## CaCu5-type LaNi5 (P6/mmm), -0.5% biaxial strain in the (0001) plane
LDA results
density of states within about 0.2 eV of the Fermi energy: 0.988 states/eV per atom
spin polarization around the Fermi energy: -23.84 %
maximum local spin moment: 0.287 μ_B
E_strained − E_unstrained: 0.540 meV per atom
average of the two in-plane principal stresses (tension taken as positive): -1.481 GPa

## C2CrN2W3 (Fmm2, No. 42)
GGA-PBEsol results
Debye temperature (elastic): 651.4 K

## NbH (I4/mmm), +1.5% biaxial strain in the (001) plane
r²SCAN results
out-of-plane strain ε_⊥ for the (001) orientation: -1.087 %

## rock-salt MgS
r2SCAN0 results
theoretical bandgap: 4.96 eV

## Zr4WC5 (zirconium tungsten carbide) (R-3m, No. 166)
GGA-PBEsol results
lattice parameter a: 3.249 Å
unit cell dimension c: 39.85 Å
density: 8.324 g/cm³
avg. NN distance r_NN: 2.283 Å

## AlSc3N4 (aluminum scandium nitride) (Pmmm, No. 47)
PET-OMat-S (machine-learned potential) results
average volume per atom: 10.8 Å^3/atom

## YVTe4 (yttrium vanadium telluride) (P-6m2, No. 187), at 1.5 GPa
GGA-PBE results
average volume per atom: 28.9 Å^3/atom

## Br4Cd2F2Zn (Immm, No. 71)
PBEsol+U results
total-energy difference E − E(ordered I4/mmm): -53.02 meV per atom

## LuGaAl2O6 (Cm)
GGA-PBE results
remark: doubtful
m_h* (harmonic average over directions): 3.454 m_e

## LiTaO3 (P4/mbm)
SevenNet-l3i5 (machine-learned potential) results
bulk modulus B: 148 GPa
lab value: LiTaO3 (trigonal, R3c): bulk modulus = 126.36 GPa (298 K, Hill average of measured adiabatic single-crystal elastic constants)

## L12 Ni3Fe (Pm-3m), -4.5% biaxial strain in the (001) plane
MEAM (force field) results
E_strained − E_unstrained: 47.24 meV per atom
average of the two in-plane principal stresses (tension taken as positive): -15.91 GPa

## La2FeTiO6 (Fm-3m)
HSE results
maximum local spin moment: 3.726 μ_B